| Formula | Space group | System | Theory | Remark | Result |
|---|---|---|---|---|---|
| amorphous Ga2O3 | - | O atom (bonded to 3 Ga; 2.60 Å from the defect) at interstitial H (charge -1; as H on metal; nearest metals Ga at 1.6 Å, Ga at 2.3 Å, Ga at 3.0 Å, Ga at 3.1 Å and Ga at 3.2 Å) | r2SCAN | such values missed their lab check; a learned potential made the glass; usually not the lowest form at this charge | quadrupole coupling C_Q of ¹⁷O 5.33 MHz; field-gradient asymmetry η 0.68 |
| Si2H6 on Ni/Si-terminated NiSi(111) with 1.9 dmap nm⁻² preadsorbed | - | 1.54 nm² cell, dmap: 1-dimethylamino-2-propoxide | RPBE//rev-vdW-DF2 | the same calculation in rev-vdW-DF2 missed its lab check on clean surfaces; an adsorbed state may be short-lived; the layer has a lower arrangement that the search missed; the clean surface's cell may differ in width | change in adsorption energy from the clean surface (positive if weaker) 0.10 eV |
| Os2Al3 | I4/mmm | freestanding [100]-oriented nanowire, 0.75 nm in diameter,, wire stoichiometry Al6Os4, 10 atoms in the 1D unit cell | PBEsol on rescaled r2SCAN geometries | functionals differ widely on its moments | density of states at the Fermi level 1.03 states/(eV atom) |
| amorphous In-Zn oxide (In:Zn = 1:1) | - | O atom (bonded to 2 In and 1 Zn; to 3 In and 1 Zn without the defect; 3.30 Å from the defect) at an O vacancy (charge 0; the missing O was bonded to 1 In and 3 Zn; nearest metals In at 1.5 Å, Zn at 1.9 Å, Zn at 2.2 Å, Zn at 2.9 Å and Zn at 3.3 Å) | r2SCAN | not checked against measurements; a learned potential made the glass; with the core hole its sign may differ | initial-state O 1s binding-energy shift (relative to its element's mean in the defect-free film) -0.09 eV; initial-state O 1s binding-energy shift (relative to the same atom without the defect) -0.54 eV |
| clean MgO(100) slab | - | surface O atom (bonded to 4 Mg, and to Si of the adsorbate; 0.7 Å above the adsorbate-free surface's top heavy atom) beside the adsorbed product of the step Si2Cl6 → SiCl3* + SiCl3* (SiCl3 = trichlorosilyl), areal coverage of 0.71 per square nanometer | r2SCAN ΔSCF on r2SCAN+rVV10 geometries | its lab check passed, but had no case like this; the product may have lower forms | core-level O 1s binding energy (from the vacuum level of the adsorbate-free surface, calibrated to one measured line) 536.49 eV; core-level O 1s binding-energy shift (relative to the substrate's own line) 2.62 eV; initial-state part of the O 1s shift (relative to the substrate's own line) 2.70 eV; final-state (screening) part of the O 1s shift (relative to the substrate's own line) -0.08 eV |
| IrSi | Pnma | He trapped at a vacancy of Ir | r2SCAN | not checked against measurements | log10 of the vacancies per host atom needed to trap half of the He (100 °C) -26.8; log10 of the vacancies per host atom needed to trap half of the He (400 °C) -15.2; log10 of the vacancies per host atom needed to trap half of the He (800 °C) -9.8 |
| Ge(100) 2×1 with each dimer SH-capped on one atom and H-capped on the other, the SH-capped atoms all on the same side of the row | - | etch step (*Ge)2(*GeH)Ge(SH) + HF(g) + HF(g) → (*Ge)(*GeH)GeF(SH) + *GeH + HF(g) (HF breaking the Ge-Ge back bond, with a second HF as the proton's relay), site Ge starting with bonds to S at 2.26 Å and to Ge at 2.45, 2.46, 2.50 Å, 1.28 nm² cell | transition-state theory on ωB97M-V//r2SCAN+rVV10 | r2SCAN+rVV10 missed its lab check on barriers | log10 of the rate constant of crossing the barrier in s⁻¹ (from the adsorbed state, 25 °C) -13.6; log10 of the rate constant of crossing the barrier in s⁻¹ (from the adsorbed state, 250 °C) -2.2; log10 of the rate constant of crossing the barrier in s⁻¹ (from the adsorbed state, 600 °C) 3.8 |
| pyridine adsorbed on amorphous Ta2O5 with 4.7 OH per nm² | - | molecularly adsorbed at 0.79 per nm² | r2SCAN+rVV10 | distant slab atoms move, so it may depend on the cell's size; one small patch, and a learned potential made the glass; the surface is metastable, as it has a lower form | shortest bond from adsorbate N to surface Ta 2.33 Å |
| hydroxylated α-Al2O3(0001), with 15.3 bridging OH per nm² | - | band of the antisymmetric C-H stretch of CH3 bonded to N (the higher in wavenumber of 2 such; 2 modes per cell) at the reacting site before the step O-H* + O-SiMe2(NMe2)* → (O)2SiMe2* + HNMe2 (earlier: SiMe2(NMe2)2 binds at O-H and loses NMe2 as HNMe2), 1.4 nm² cell | r2SCAN+rVV10 | - | mean length of the stretching bonds 1.092 Å; Cartesian force constant between the bond's two atoms (along the bond) 30.1 eV/Å² |
| zinc-blende ZnSe | - | F at the Se position, q = +1, F relaxed off-site, no electron–phonon scattering, defect density 1e20 cm⁻³ | PBEsol (partly with r2SCAN force constants) + T-matrix and Boltzmann transport | the same calculation in r2SCAN missed its lab check on dopants that give free carriers; the defect's scattering is probably a little low; rough, as a distortion around the defect is nearly unstable | mean phonon-defect scattering rate (0.5 THz) 0.71 ns⁻¹; mean phonon-defect scattering rate (1 THz) 38 ns⁻¹; mean phonon-defect scattering rate (1.5 THz) 74 ns⁻¹; mean phonon-defect scattering rate (2 THz) 60 ns⁻¹; mean phonon-defect scattering rate (3 THz) 65 ns⁻¹ |
| rutile GeO2 | P42/mnm | Gd on Ge's site | r2SCAN with HSE06 band edges | a further charge may be stable; this method missed its lab check | highest stable charge 0.00 e; lowest stable charge -1 e |
| transition state for diffusion of O into the Ni-terminated δ-Ni2Si(100) surface | - | axes b < a < c, the most weakly bound atom of an adsorbed layer of 9.6 O atoms/nm² (5 per cell), with the others left on the surface, between its most stable site on the surface and that up to 2.15 Å deep | rev-vdW-DF2 | magnetic, but relaxed without spin; the highest saddle may be that of a move along the surface; the saddle leads to a state with another adatom moved | largest displacement of a host atom (in the cell, from all its O atoms together) 1.09 Å; strain energy of the host lattice (in the cell, from all its O atoms together) 3.01 eV |
| SiH3N(CH3)2* → N(CH3)2* + SiH3* over RhSi(011) in the MnP structure type (b < a < c), Si-terminated, carrying 12.6 Si/nm² | - | A = 1.58 nm² | harmonic transition-state theory on rev-vdW-DF2 | this method missed its lab check on clean surfaces' barriers; the surface itself rearranges; the search may have missed a lower arrangement of the layer; DFT didn't follow the whole path | log10 of the forward rate constant in s⁻¹ (200 °C) 8.0; log10 of the forward rate constant in s⁻¹ (300 °C) 8.8; log10 of the forward rate constant in s⁻¹ (400 °C) 9.4; log10 of the backward rate constant in s⁻¹ (300 °C, per site at unit coverages) 3.0; log10 of the reaction probability per collision from the gas (300 °C) -2.4 |
| reaction Hf(CH3)2(NH3)Cp2* → Hf(CH3)2Cp2* + NH3* on Hf/N-terminated HfN(100) | - | - | r2SCAN+rVV10//rev-vdW-DF2 | the same calculation in rev-vdW-DF2 missed its lab check; an adsorbate's ring lies on the surface, and has nearly left its metal; no saddle was found on the path; the top lies below the separated reactants or products | energy of the proposed path's top above the adsorbed reactant 0.70 eV |
| amorphous ternary oxide containing indium and zinc in a mole ratio of 1 to 3 | - | Zn atom (with a share of the trapped electrons; neighbours O at 2.01, 2.02 and 2.04 Å; nearest metal Zn at 2.45 Å; 3.51 Å from the defect) at interstitial H (charge -1; as a hydroxyl; nearest metals Zn at 2.5 Å, Zn at 2.6 Å, Zn at 2.7 Å, Zn at 2.7 Å and Zn at 2.8 Å) | r2SCAN | not checked against measurements; a learned potential made the glass; it may ionize in a larger cell; metals trap two of the electrons, and in HSE06 such forms are almost never as stable as charge +1; includes a lasting rearrangement of the glass; without the cell's charged background, about 0.2 eV higher per unit of positive charge; with the core hole its sign may differ | initial-state Zn 1s binding-energy shift (relative to its element's mean in the defect-free film) 0.78 eV; initial-state Zn 1s binding-energy shift (relative to the same atom without the defect) 0.39 eV |
| CH3CH2OH(ads) → CH3CHOH(ads) + H(ads) on Mo(110) at a PF3 precoverage of 3.6 nm⁻² | - | A = 1.12 nm² | RPBE//rev-vdW-DF2 | - | activation barrier from the adsorbed reactant 1.05 eV; reverse activation barrier from the separately adsorbed products 0.77 eV; energy of the transition state less that on the clean surface, both relative to the gas -0.07 eV |
| wurtzite AlN | - | defect pair of Ti at the Al position and H at an interstitial site, total spin moment of 0 μB in the +2 charge state and 1 μB in the +1 charge state, with a metastable structure in the +1 charge state | HSE06 | one charge is never the lowest (negative U); the pair isn't bound at some charges | transition level above valence band (+2/+1) 3.05 eV; transition level below conduction band (+2/+1) 2.54 eV |
| the reaction RhCp(CO)2* → Rh(cyclo[CCHCHCHCH])(CO)2* + H* on Rh(211) precovered with 1.7 (Cp) per nm² | - | 1.78 nm² cell | harmonic transition-state theory on r2SCAN+rVV10//rev-vdW-DF2 | the same calculation in rev-vdW-DF2 missed its lab check on clean surfaces' barriers; the layer rearranges into a higher form than its reference, and a lower one may exist; the search may have missed a lower arrangement of the layer; the barrier may be too low, as DFT didn't follow the whole path; DFT didn't follow the whole path; the saddle is mainly another motion than the bond's breaking; the slab's lower magnetic state isn't used; may be too fast, as any rise to the separated fragments isn't counted | log10 of the reaction probability per collision from the gas (300 °C, if the layer doesn't block it) 0.0 |
| bixbyite Y2O3 | - | defect pair of Al at the Y position and F at the O position, charge state +1, C1 symmetry | RPBE at r2SCAN's lattice | - | mean distance from Al to 4 O neighbours (for the defect's Al) 1.876 Å; mean distance from F to 3 Y neighbours (for the defect's F) 2.291 Å |
| Ga vacancy near the SiO2/GaN(1-100) interface | - | 1.5 Å into the GaN from interface 2, at a site bonded to 4 N, Fermi level at the VBM of GaN, against α-Ga | HSE06 | one site in one model; a hybrid's energy for a metal is a doubtful reference; not checked against measurements | formation energy (charge 0) 7.58 eV; formation energy (charge -1) 8.90 eV; formation energy (charge -2) 10.65 eV |
| a-In–Ga–Zn–O with cation ratio In:Ga:Zn = 4:1:1 | - | O atom (bonded to 3 In; 3.58 Å from the defect) at an O vacancy (charge +2; the missing O was bonded to 4 In; nearest metals In at 2.2 Å, In at 2.4 Å, In at 2.5 Å, In at 2.7 Å and In at 3.6 Å) | LAK on r2SCAN geometries | such values missed their lab check; a learned potential made the glass | quadrupole coupling C_Q of ¹⁷O 3.69 MHz |
| vapor-phase conversion of Hf(C2H5)2F2 and Zn(C2H5)2 into Hf(C2H5)3F and Zn(C2H5)F by exchange of ligands | - | - | ωB97X-D3(BJ) | - | Hf-C distance (new bond in the first product) 2.22 Å; Hf-C Mayer bond order (new bond in the first product) 0.98; Hirshfeld charge on the Hf in the first product 0.81 e; Zn-F distance (new bond in the second product) 1.76 Å; Zn-F Mayer bond order (new bond in the second product) 0.79; Hirshfeld charge on the Zn in the second product 0.56 e |
| a-GaSnZnO_x (Ga:Sn:Zn = 1:2:4) | - | - | HSE06 | a learned potential made the glass; not checked against measurements | share of the lowest empty state on Ga 5 %; share of the lowest empty state on Sn 19 %; share of the lowest empty state on Zn 25 %; share of the lowest empty state on O 51 % |
| Ge wet-etch step modeled by Ge-Ge cleavage of the GeH2(GeH3)-GeH3 cluster with F⁻(aq) | - | 1 M etchant, +2 explicit H2O, direct reaction, no adduct formed | r2SCAN-D4/SMD//B3LYP-D4 | this method missed its lab check | Gibbs energy of the reactant complex relative to the separated reactants (25 °C) 32.8 kJ/mol; Gibbs energy of the first intermediate relative to the separated reactants (with the bond broken and a new group on the center, 25 °C) 120.4 kJ/mol; Gibbs energy of the second intermediate relative to the separated reactants (with the bond broken and a new group on the center, 25 °C) 121.5 kJ/mol; Gibbs energy of the third transition state relative to the separated reactants (H transfer, 25 °C) 130.1 kJ/mol; Gibbs energy of the product complex relative to the separated reactants (25 °C) 60.3 kJ/mol |
| α-quartz SiO2(10-10) with 7.6 vicinal silanols per nm² | - | ordered monolayer of the silanetriol C4H12O3Si (O-H* + R-Si(OH)3 → O-Si(OH)2R* + H2O, R = butyl), 3.82 molecules per nm², 1 per cell | rev-vdW-DF2 | the silanes aren't cross-linked | number of gauche bonds in the tails 0 per cell; mean number of bonds to the surface 1 per molecule; bond length from the molecule's Si to the surface's O 1.71 Å |
| ZnO (wurtzite), Cd content 8.33% of cation sites | - | (0001) film, +3% biaxial strain, one Zn44Cd4O48 SQS | r2SCAN | the same calculation in r2SCAN+rVV10 missed its lab check | optical permittivity perpendicular to c 4.59; optical permittivity along c 4.52 |
| N vacancy near the interface of SiO2 on Si3N4 (model 2) | - | a-SiO2 side, 0.4 Å from interface 2, site with 3 Si nearest neighbors | HSE06 | one site in one model; includes a wider rearrangement of the stack; the defect moves or rebonds away from this site; this method missed its lab check | effective correlation energy U (charge 0) -0.95 eV |
| bare GaN(10-10) | - | C atom (in C2H5Al; bonded to 2 H, C and Al) of reacted AlEt3 (split into C2H5Al (on Ga and N) and 2 × C2H5 (on Ga)), coverage 1.01 per nm² | r2SCAN on r2SCAN+rVV10 geometries | other products may be lower | Bader charge of C (ground state) -0.66 e; Bader charge of C (with the core hole, counting its charge) -1.35 e; adsorbate's gain of Bader electrons with the core hole (which overstates the charge transfer) 0.21 |
| monoclinic HfO2 | P21/c | Ba on Hf's site next to Nb on Hf's site, charge 0, spin 1/2, about C1 symmetry, nucleus: Nb with 7 O at 1.82 to 2.28 Å, part of the defect, 4.68 Å from the atom with the most spin | PBEsol on HSE06 geometries | not checked against measurements; this charge is never the stable one | quadrupole coupling eQVzz/h of ⁹³Nb 94.4 MHz |
| 4H-SiC/SiO2 heterostructure formed on the polar faces | - | Si atom (bonded to 3 C at 1.84 to 1.85 Å; 2.2 Å from the defect's centre; 1.2 Å into the 4H-SiC from the interface at the Si face (0001) of 4H-SiC) at an O vacancy with added F (charge 0; spin moment 1 μB; 1.0 Å into the amorphous SiO2 from the interface at the Si face (0001) of 4H-SiC) in a stack | HSE06 | one small model of the interface | intrinsic-atomic-orbital (IAO) charge of Si (ground state) 0.91 e |
| 4H-SiC | P63mc | Be on Si's site next to Cl on C's site, 4H polytype, charge 0, spin 1/2, on the hexagonal site of C and the quasi-cubic site of Si, about C1 symmetry, nucleus: C with 4 Si at 1.83 to 1.90 Å, 1.83 Å from the atom with the most spin, the higher in isotropic coupling's size of 2 such | HSE06 | - | isotropic ¹³C hyperfine coupling a 25.9 MHz; axial ¹³C hyperfine coupling b (A∥ = a + 2b) 2.14 MHz; net spin on the atom (in its Voronoi cell) 0.032 electrons; net s spin on the atom (in its PAW sphere) 0.003 electrons; net p spin on the atom (in its PAW sphere) 0.005 electrons |
| ordered Hf0.5Zr0.5O2 | Pc | Co at the Hf position, polar orthorhombic phase, Hf and Zr in alternate (001) planes, charge -1, spin 2, about C1 symmetry, nucleus: O with 1 Co at 2.01 Å, 1 Hf at 2.02 Å and 1 Zr at 2.13 Å, 2.01 Å from the atom with the most spin | r2SCAN on HSE06 geometries | - | quadrupole coupling eQVzz/h of ¹⁷O -2.05 MHz; net spin on the atom (in its Voronoi cell) 0.133 electrons |